Computed values

With PET-OMAD-S (machine-learned potential), we obtain for BaCuSi<sub>2</sub> (space group R-3m) a V/N of 20.8 Å³/atom.

With hybrid DFT (HSE06), we obtain for Ba2Ag2SeTeBr2 (space group P4mm) a calculated bandgap energy of 2.04 eV.

With PET-MAD-S 1.6 (machine-learned potential), we obtain for BaAuSn (space group P6<sub>3</sub>/mmc) (+0.75% biaxial strain in the (11-20) plane) a minimum optical phonon frequency ω<sub>min</sub> at the Γ point (imaginary modes negative) of 42.83 1/cm.

With DFT (PBEsol), we obtain for Y<sub>2</sub>ZnCo<sub>3</sub> (space group R-3m) a minimum optical phonon frequency ω<sub>min</sub> at the Γ point (imaginary modes negative) of 96.08 1/cm.

Calculations on BaTl2Se4 (space group Cccm) with DFT (r2SCAN) yield a minimum optical phonon frequency ω<sub>min</sub> at the Γ point (imaginary modes negative) of 28.54 1/cm.

With r2SCAN+SOC, we obtain for Hf<sub>2</sub>As (space group I4/mmm) an E<sub>form</sub> of -0.62 eV atom⁻¹.

With r2SCAN+rVV10, we obtain for Ba<sub>3</sub>ZrSnPbO<sub>9</sub> (space group P3m1) (remark: doubtful: the cell and its end members may not have kept one structure) a Ba<sub>3</sub>Zr<sub>2</sub>PbO<sub>9</sub>–Ba<sub>3</sub>Sn<sub>2</sub>PbO<sub>9</sub> mixing energy (P-3m1 endmembers as reference) of -11.15 meV per atom.

With HSE06+D3, we obtain for TeO2 (space group Pmc21) a minimum optical phonon frequency ω<sub>min</sub> at the Γ point (imaginary modes negative) of -40.31 1/cm.